optB88-vdW//rev-vdW-DF2 run on HF dissociation (HF* → F* + H*) on Mo3Si(110), Si terminated, at a F precoverage of 17.7 per nm², simulation cell of 1.35 nm² in the surface plane (remark: the same calculation in rev-vdW-DF2 missed its lab check on clean surfaces' barriers; the surface itself rearranges; the barrier may be too high, as the path starts above the reactants' lowest state; the layer rearranges into a higher form than its reference, and a lower one may exist) finished: activation energy (Ea) relative to the adsorbed reactant state = 1.97 eV
optB88-vdW//rev-vdW-DF2 run on CH3OH* dissociation to CH2OH* and H* on the Ir(211) surface with 1.6 preadsorbed EtCp ligands per nm², simulation cell of 1.82 nm² in the surface plane (remark: the same calculation in rev-vdW-DF2 missed its lab check on clean surfaces' barriers; the barrier may be too high, as the path starts above the reactants' lowest state) finished: activation energy (Ea) relative to the adsorbed reactant state = 0.58 eV, activation energy of the reverse reaction from the separately adsorbed products = 1.21 eV
optB88-vdW//rev-vdW-DF2 run on decomposition of SiHCl3* to SiHCl2* + Cl* over silicon-terminated tetragonal MoSi2(112) with preadsorbed oxygen (12.1 atoms/nm²), simulation cell of 1.24 nm² in the surface plane (remark: the same calculation in rev-vdW-DF2 missed its lab check on clean surfaces' barriers; the surface itself rearranges; the layer has a lower arrangement that the search missed; may include a further rebuilding of the surface; the barrier may be too low, as DFT didn't follow the whole path) finished: activation energy (Ea) relative to the adsorbed reactant state = 1.23 eV, activation energy of the reverse reaction from the separately adsorbed products = 1.45 eV
optB88-vdW//rev-vdW-DF2 run on dissociation of adsorbed HCHO to adsorbed CH2 and O on Rh(111) with 1.9 preadsorbed acetylacetonate ligands per nm², 1.57 nm² cell, acac: acetylacetonate (remark: the same calculation in rev-vdW-DF2 missed its lab check on clean surfaces' barriers) finished: activation energy (Ea) relative to the adsorbed reactant state = 1.08 eV, activation energy of the reverse reaction from the separately adsorbed products = 1.13 eV
rev-vdW-DF2 run on reaction Ru(EtCp)2* → Ru(cyclo[C(CH2CH3)CCHCHCH])(EtCp)* + H* on Ru(10-15) (remark: this method missed its lab check; an adsorbate's ring lies on the surface, and has nearly left its metal; the barrier may be too low, as DFT didn't follow the whole path) finished: activation energy (Ea) relative to the adsorbed reactant state = 0.56 eV
optB88-vdW//rev-vdW-DF2 run on HN(CH3)2* dissociation to N(CH3)2* + H* on the RuAl(110) surface exposing both Al and Ru (remark: the same calculation in rev-vdW-DF2 missed its lab check) finished: activation energy (Ea) relative to the adsorbed reactant state = 1.12 eV, TS energy vs. gas-phase reactant = -0.18 eV
r2SCAN+rVV10//rev-vdW-DF2 run on the reaction Rh(CH2CHCH2)* → Rh* + CH2CHCH2* on Al/Rh-terminated RhAl(110) precovered with 3.0 Cl per nm², 1.01 nm² cell (remark: the same calculation in rev-vdW-DF2 missed its lab check on clean surfaces' barriers; the layer rearranges into a higher form than its reference, and a lower one may exist; DFT didn't follow the whole path) finished: activation energy (Ea) relative to the adsorbed reactant state = 1.13 eV
optB88-vdW//rev-vdW-DF2 run on adsorbed CH3CH2CH2CH2 → adsorbed CH3CH2CH2CH + adsorbed H on η2-CuAl(001) with Al/Cu termination, lattice axes labelled so that b < c < a (remark: the same calculation in rev-vdW-DF2 missed its lab check; the barrier may be too low, as DFT didn't follow the whole path) finished: activation energy (Ea) relative to the adsorbed reactant state = 1.90 eV
optB88-vdW//rev-vdW-DF2 run on reaction SiCH3* → CH3* + Si* on Co/Si-terminated CoSi(100) precovered with 6.8 N per nm², simulation cell of 1.17 nm² in the surface plane (remark: the same calculation in rev-vdW-DF2 missed its lab check on clean surfaces' barriers; the surface itself rearranges; the layer rearranges into a lower form than its reference; the layer has a lower arrangement that the search missed; counts from the reactant's rearranged layer; may include a further rebuilding of the surface) finished: activation energy (Ea) relative to the adsorbed reactant state = 1.09 eV
optB88-vdW//rev-vdW-DF2 run on CO* dissociation to C* and O* on the Si/Ti termination of Ti5Si3(0001) (remark: the same calculation in rev-vdW-DF2 missed its lab check; the program warned about an electronic state) finished: activation energy (Ea) relative to the adsorbed reactant state = 0.91 eV, TS energy vs. gas-phase reactant = -1.62 eV
r2SCAN+rVV10//rev-vdW-DF2 run on the reaction Al(CH3CH(CH2)CH3)2(dmap)* → Al(CH3CH(CH2)CH3)2* + dmap* on Al/Cu-terminated θ-CuAl2(101), dmap: 1-dimethylamino-2-propoxide (remark: the same calculation in rev-vdW-DF2 missed its lab check; the surface itself rearranges; DFT didn't follow the whole path) finished: activation energy (Ea) relative to the adsorbed reactant state = 1.35 eV, TS energy vs. gas-phase reactant = -0.55 eV
rev-vdW-DF2 run on Hf(NH)F3* dissociation to HfNF3* + H* on the HfN(100) surface exposing both Hf and N (remark: this method missed its lab check; the barrier may be too low, as DFT didn't follow the whole path) finished: activation energy (Ea) relative to the adsorbed reactant state = 1.53 eV